{"formula": "MgO₂ (magnesium peroxide)", "sg": "Immm", "xc": "DFT (PBEsol)", "remark": "without LO-TO splitting", "top zone-centre optical mode [cm⁻¹]": 945}
{"formula": "CdB2O4", "sg": "Cccm", "xc": "SevenNet-l3i5 (machine-learned potential)", "V/N [A^3/atom]": 9.9}
{"formula": "LiZnPO₄ (lithium zinc phosphate)", "sg": "I4̄", "case": "uniaxial strain ∥ [100]: +1%, transverse dimensions constant", "xc": "DFT (r2SCAN)", "strain energy Es [meV atom⁻¹]": 0.356, "uniaxial stress σ (positive in tension) [GPa]": 0.970}
{"formula": "MgNi2Al", "sg": "P4/mmm", "xc": "DFT (PBEsol)", "electron-phonon resistivity at 300 K [μΩ-cm]": 6.3}
{"formula": "SrCaNI", "sg": "R-3m", "xc": "hybrid DFT (HSE06)", "computed direct gap Eg,dir [eV]": 3.179}
{"formula": "full-Heusler Fe₂MnSi", "xc": "SevenNet-l3i5 (machine-learned potential)", "remark": "without LO-TO splitting", "top zone-centre optical mode [cm⁻¹]": 350}
{"formula": "ZrHf₃C₄", "sg": "Pm3̄m", "xc": "r2SCAN+rVV10", "DOS within ~0.4 eV of EF [states/eV per atom]": 0.124}
{"formula": "V₂ZnTe₄", "sg": "C2/m", "xc": "DFT (r2SCAN)", "computed band-gap energy [eV]": 0.00}